Simulation summary

Crystal & Symmetry & Case & Functional & Result \\
\hline
CuFeIrO6 & C2/c & 193Ir Mössbauer spectrum & r2SCAN & Mössbauer quadrupole splitting of iridium 2.27 mm/s; principal EFG component Vzz at the Ir site 13.9 ×10²¹ V/m²; electric field gradient asymmetry η at the iridium nucleus 0.60 \\
Y3RhIr2In2Ge & Amm2 & 193Ir Mössbauer spectrum & r2SCAN & Mössbauer quadrupole splitting of iridium 5.19 mm/s; principal EFG component Vzz at the Ir site 32.9 ×10²¹ V/m²; electric field gradient asymmetry η at the iridium nucleus 0.37 \\
Zr3AuO & No. 63 & 197Au Mössbauer spectroscopy & r2SCAN & Mössbauer quadrupole splitting of gold 3.73 mm/s; principal EFG component Vzz at the Au site 34.5 ×10²¹ V/m²; electric field gradient asymmetry η at the gold nucleus 0.35 \\
PdAu2Ga4 & C2/m & 197Au Mössbauer spectrum & r2SCAN & Mössbauer quadrupole splitting of gold -2.38 mm/s; principal EFG component Vzz at the Au site -19.6 ×10²¹ V/m²; electric field gradient asymmetry η at the gold nucleus 0.97 \\
SrMg11Au & No. 12 & 197Au Mössbauer spectroscopy & r2SCAN & Mössbauer quadrupole splitting of gold -0.26 mm/s; principal EFG component Vzz at the Au site -2.47 ×10²¹ V/m²; electric field gradient asymmetry η at the gold nucleus 0.16 \\
Zr2IrCu & No. 26 & 193Ir Mössbauer spectroscopy & r2SCAN & Mössbauer quadrupole splitting of iridium 3.86 mm/s; principal EFG component Vzz at the Ir site 24.9 ×10²¹ V/m²; electric field gradient asymmetry η at the iridium nucleus 0.17 \\
TiAuGaAl & Pmmm & 197Au Mössbauer spectrum & r2SCAN & Mössbauer quadrupole splitting of gold 2.17 mm/s; principal EFG component Vzz at the Au site 19.9 ×10²¹ V/m²; electric field gradient asymmetry η at the gold nucleus 0.42 \\
CaNiAu & Imma & 197Au Mössbauer spectrum & r2SCAN & Mössbauer quadrupole splitting of gold -3.16 mm/s; principal EFG component Vzz at the Au site -29.7 ×10²¹ V/m²; electric field gradient asymmetry η at the gold nucleus 0.00 \\
Hf5Ir3 & No. 193 & 193Ir Mössbauer spectroscopy & r2SCAN & Mössbauer quadrupole splitting of iridium -0.79 mm/s; principal EFG component Vzz at the Ir site -4.76 ×10²¹ V/m²; electric field gradient asymmetry η at the iridium nucleus 0.68 \\
BaMg2AgAu & No. 107 & 197Au Mössbauer spectroscopy & r2SCAN & Mössbauer quadrupole splitting of gold -1.28 mm/s; principal EFG component Vzz at the Au site -12.1 ×10²¹ V/m²; electric field gradient asymmetry η at the gold nucleus 0.00 \\
Sr2Ir2Ga2B & No. 12 & 193Ir Mössbauer spectroscopy & r2SCAN & Mössbauer quadrupole splitting of iridium 1.44 mm/s; principal EFG component Vzz at the Ir site 9.10 ×10²¹ V/m²; electric field gradient asymmetry η at the iridium nucleus 0.38 \\
La2Rh4AuGe3 & No. 115 & 197Au Mössbauer spectroscopy & r2SCAN & Mössbauer quadrupole splitting of gold 0.12 mm/s; principal EFG component Vzz at the Au site 1.17 ×10²¹ V/m²; electric field gradient asymmetry η at the gold nucleus 0.00 \\
Au4Zn3Ga & No. 139 & 197Au Mössbauer spectroscopy & r2SCAN & Mössbauer quadrupole splitting of gold 0.32 mm/s; principal EFG component Vzz at the Au site 2.84 ×10²¹ V/m²; electric field gradient asymmetry η at the gold nucleus 0.54 \\
Mg3AuGa3Ge2 & No. 189 & 197Au Mössbauer spectroscopy & r2SCAN & Mössbauer quadrupole splitting of gold 0.00 mm/s \\
V3Rh2Ir & No. 65 & 193Ir Mössbauer spectroscopy & r2SCAN & Mössbauer quadrupole splitting of iridium 1.35 mm/s; principal EFG component Vzz at the Ir site 8.60 ×10²¹ V/m²; electric field gradient asymmetry η at the iridium nucleus 0.31 \\
Ca2NiIrO6 & No. 12 & 193Ir Mössbauer spectroscopy & r2SCAN & Mössbauer quadrupole splitting of iridium 0.43 mm/s; principal EFG component Vzz at the Ir site 2.51 ×10²¹ V/m²; electric field gradient asymmetry η at the iridium nucleus 0.85 \\
MgRhAuZn & No. 47 & 197Au Mössbauer spectroscopy & r2SCAN & Mössbauer quadrupole splitting of gold 3.23 mm/s; principal EFG component Vzz at the Au site 30.4 ×10²¹ V/m²; electric field gradient asymmetry η at the gold nucleus 0.10 \\
NiPt2Au & No. 99 & 197Au Mössbauer spectroscopy & r2SCAN & Mössbauer quadrupole splitting of gold 0.11 mm/s; principal EFG component Vzz at the Au site 1.02 ×10²¹ V/m²; electric field gradient asymmetry η at the gold nucleus 0.00 \\
FeCrIrO6 & No. 163 & 193Ir Mössbauer spectroscopy & r2SCAN & Mössbauer quadrupole splitting of iridium 0.60 mm/s; principal EFG component Vzz at the Ir site 3.92 ×10²¹ V/m²; electric field gradient asymmetry η at the iridium nucleus 0.00 \\
LaAuO2 & No. 166 & 197Au Mössbauer spectroscopy & r2SCAN & Mössbauer quadrupole splitting of gold -4.66 mm/s; principal EFG component Vzz at the Au site -44.0 ×10²¹ V/m²; electric field gradient asymmetry η at the gold nucleus 0.00 \\
Pd3Ag2Au & No. 11 & 197Au Mössbauer spectroscopy & r2SCAN & Mössbauer quadrupole splitting of gold -0.43 mm/s; principal EFG component Vzz at the Au site -3.95 ×10²¹ V/m²; electric field gradient asymmetry η at the gold nucleus 0.41 \\
Ti6Ni5Ir & No. 12 & 193Ir Mössbauer spectroscopy & r2SCAN & Mössbauer quadrupole splitting of iridium -1.90 mm/s; principal EFG component Vzz at the Ir site -12.2 ×10²¹ V/m²; electric field gradient asymmetry η at the iridium nucleus 0.19 \\
TaAuAl & P4/nmm & 197Au Mössbauer spectrum & r2SCAN & Mössbauer quadrupole splitting of gold -2.20 mm/s; principal EFG component Vzz at the Au site -20.7 ×10²¹ V/m²; electric field gradient asymmetry η at the gold nucleus 0.00 \\
PrIr2B2 & No. 70 & 193Ir Mössbauer spectroscopy & r2SCAN & Mössbauer quadrupole splitting of iridium 3.49 mm/s; principal EFG component Vzz at the Ir site 21.6 ×10²¹ V/m²; electric field gradient asymmetry η at the iridium nucleus 0.54 \\